Simulation summary

orthorhombic AsS in Cmc2_1
functional: PET-OMat-S (machine-learned potential)
remark: doubtful: it includes the strain energy of another functional's geometry
relative total energy (C2/c phase taken as zero): 242.5 meV atom⁻¹